According to r2SCAN+U, triclinic manganese chromium vanadium oxide (MnCrV4O12) (space group P1) (remark: may be too low, without LO-TO splitting) has a phonon cut-off frequency ν_max of 965 cm-1.
At the DFT-r2SCAN level, BiAlO3 (space group Pmc21) shows a phonon cut-off frequency ν_max of 795 cm-1, a highest LO phonon frequency at Γ of 790 cm-1, a mean phonon frequency of 367 cm-1, a Debye temperature from the mean phonon frequency of 705 K, a maximum phonon gap of 0 cm-1 and an energy of zero-point lattice vibrations of 68.3 meV atom⁻¹.
At the DFT-r2SCAN level, orthorhombic potassium platinum oxide (K3Pt2O4) (space group Cmcm) (remark: may be too low, without LO-TO splitting) shows a phonon cut-off frequency ν_max of 601 cm-1.
At the DFT-r2SCAN level, monoclinic ZnH2C4O4 (space group C2/c) shows a phonon cut-off frequency ν_max of 3203 cm-1, a highest LO phonon frequency at Γ of 3203 cm-1, a mean phonon frequency of 832 cm-1, a Debye temperature from the mean phonon frequency of 1596 K, a maximum phonon gap of 1496 cm-1 and an energy of zero-point lattice vibrations of 154.7 meV atom⁻¹.
At the DFT-r2SCAN level, MnGe (space group P213) shows a phonon cut-off frequency ν_max of 273 cm-1, a mean phonon frequency of 166 cm-1, a Debye temperature from the mean phonon frequency of 318 K, a maximum phonon gap of 0 cm-1, an energy of zero-point lattice vibrations of 30.9 meV atom⁻¹ and a specific heat capacity at constant volume c_V (T = 298 K) of 0.369 J/(g K).
According to r2SCAN+U, trigonal barium manganese tungsten oxide (Ba3Mn2WO9) (space group P-3m1) (remark: has imaginary modes; may be too low, without LO-TO splitting) has a phonon cut-off frequency ν_max of 802 cm-1.
According to DFT-r2SCAN, orthorhombic strontium zinc scandium oxide (Sr2ZnScO5) (space group Cmc21) (remark: may be too low, without LO-TO splitting) has a phonon cut-off frequency ν_max of 543 cm-1.
At the DFT-r2SCAN level, monoclinic barium tantalum fluoride (BaTaF7) (space group P21/m) shows a phonon cut-off frequency ν_max of 657 cm-1, a highest LO phonon frequency at Γ of 657 cm-1, a mean phonon frequency of 277 cm-1, a Debye temperature from the mean phonon frequency of 531 K, a maximum phonon gap of 54 cm-1 and an energy of zero-point lattice vibrations of 51.5 meV atom⁻¹.
According to DFT-r2SCAN, cubic platinum tin selenide (PtSnSe) (space group P213) has a phonon cut-off frequency ν_max of 213 cm-1, a mean phonon frequency of 149 cm-1, a Debye temperature from the mean phonon frequency of 285 K, a maximum phonon gap of 8 cm-1, an energy of zero-point lattice vibrations of 27.6 meV atom⁻¹ and a specific heat capacity at constant volume c_V (T = 298 K) of 0.182 J/(g K).
At the DFT-r2SCAN level, orthorhombic sodium lithium gallium arsenide (Na2LiGaAs2) (space group Cmce) shows a phonon cut-off frequency ν_max of 393 cm-1, a mean phonon frequency of 177 cm-1, a Debye temperature from the mean phonon frequency of 340 K, a maximum phonon gap of 79 cm-1, an energy of zero-point lattice vibrations of 33.0 meV atom⁻¹ and a specific heat capacity at constant volume c_V (T = 298 K) of 0.511 J/(g K).
According to DFT-r2SCAN, trigonal manganese iron germanide (MnFeGe) (space group P-3m1) has a phonon cut-off frequency ν_max of 296 cm-1.
According to r2SCAN+U, BaMo2O2(P2O7)2 (space group P21/c) has a phonon cut-off frequency ν_max of 1294 cm-1, a highest LO phonon frequency at Γ of 1293 cm-1, a mean phonon frequency of 493 cm-1, a Debye temperature from the mean phonon frequency of 945 K, a maximum phonon gap of 170 cm-1 and an energy of zero-point lattice vibrations of 91.6 meV atom⁻¹.
According to DFT-r2SCAN, rhombohedral lanthanum uranium oxide (La6UO12) (space group R-3) has a phonon cut-off frequency ν_max of 693 cm-1, a mean phonon frequency of 274 cm-1, a Debye temperature from the mean phonon frequency of 525 K, a maximum phonon gap of 77 cm-1, an energy of zero-point lattice vibrations of 50.9 meV atom⁻¹ and a specific heat capacity at constant volume c_V (T = 298 K) of 0.317 J/(g K).
According to r2SCAN+rVV10, triclinic niobium selenide (Nb2Se9) (space group P-1) has a phonon cut-off frequency ν_max of 328 cm-1, a mean phonon frequency of 165 cm-1, a Debye temperature from the mean phonon frequency of 316 K, a maximum phonon gap of 52 cm-1, an energy of zero-point lattice vibrations of 30.7 meV atom⁻¹ and a specific heat capacity at constant volume c_V (T = 298 K) of 0.287 J/(g K).
At the DFT-r2SCAN level, orthorhombic Gd2TiO5 shows a phonon cut-off frequency ν_max of 868 cm-1, a highest LO phonon frequency at Γ of 868 cm-1, a mean phonon frequency of 339 cm-1, a Debye temperature from the mean phonon frequency of 650 K, a maximum phonon gap of 61 cm-1 and an energy of zero-point lattice vibrations of 63.0 meV atom⁻¹.
According to r2SCAN+U, tetragonal strontium manganese fluoride (Sr4MnF10) (space group I4/m) has a phonon cut-off frequency ν_max of 393 cm-1, a highest LO phonon frequency at Γ of 393 cm-1, a mean phonon frequency of 217 cm-1, a Debye temperature from the mean phonon frequency of 417 K, a maximum phonon gap of 0 cm-1 and an energy of zero-point lattice vibrations of 40.4 meV atom⁻¹.
According to r2SCAN+rVV10, WMoSe4 (space group P-6m2) has a phonon cut-off frequency ν_max of 355 cm-1, a mean phonon frequency of 197 cm-1, a Debye temperature from the mean phonon frequency of 378 K, a maximum phonon gap of 0 cm-1, an energy of zero-point lattice vibrations of 36.7 meV atom⁻¹ and a specific heat capacity at constant volume c_V (T = 298 K) of 0.231 J/(g K).
At the r2SCAN+U level, orthorhombic strontium calcium chromium fluoride (SrCaCrF7) (space group Pnma) shows a phonon cut-off frequency ν_max of 631 cm-1, a highest LO phonon frequency at Γ of 631 cm-1, a mean phonon frequency of 272 cm-1, a Debye temperature from the mean phonon frequency of 521 K, a maximum phonon gap of 36 cm-1 and an energy of zero-point lattice vibrations of 50.5 meV atom⁻¹.
According to DFT-r2SCAN, monoclinic barium copper oxide (Ba2Cu2O3) (space group C2/m) has a phonon cut-off frequency ν_max of 802 cm-1, a highest LO phonon frequency at Γ of 802 cm-1, a mean phonon frequency of 228 cm-1, a Debye temperature from the mean phonon frequency of 437 K, a maximum phonon gap of 269 cm-1 and an energy of zero-point lattice vibrations of 42.4 meV atom⁻¹.
At the r2SCAN+rVV10 level, monoclinic BiCdSe2I (space group C2/m) shows a phonon cut-off frequency ν_max of 198 cm-1, a highest LO phonon frequency at Γ of 198 cm-1, a mean phonon frequency of 100 cm-1, a Debye temperature from the mean phonon frequency of 192 K, a maximum phonon gap of 0 cm-1 and an energy of zero-point lattice vibrations of 18.6 meV atom⁻¹.
At the r2SCAN+U level, monoclinic barium nickel oxide (Ba2Ni3O8) (space group C2/m) shows a phonon cut-off frequency ν_max of 690 cm-1, a highest LO phonon frequency at Γ of 689 cm-1, a mean phonon frequency of 372 cm-1, a Debye temperature from the mean phonon frequency of 714 K, a maximum phonon gap of 11 cm-1 and an energy of zero-point lattice vibrations of 69.2 meV atom⁻¹.
At the r2SCAN+U level, inverse spinel cobalt gallate (space group Imma) shows a phonon cut-off frequency ν_max of 714 cm-1, a mean phonon frequency of 372 cm-1, a Debye temperature from the mean phonon frequency of 713 K, a maximum phonon gap of 0 cm-1, an energy of zero-point lattice vibrations of 69.1 meV atom⁻¹ and a specific heat capacity at constant volume c_V (T = 298 K) of 0.502 J/(g K).
At the r2SCAN+U level, triclinic calcium cobalt platinum oxide (Ca2CoPtO6) (space group P-1) (remark: has imaginary modes; may be too low, without LO-TO splitting) shows a phonon cut-off frequency ν_max of 703 cm-1.
According to DFT-r2SCAN, orthorhombic Ag2BiAsSe4 (space group Imma) (remark: has imaginary modes; may be too low, without LO-TO splitting) has a phonon cut-off frequency ν_max of 186 cm-1.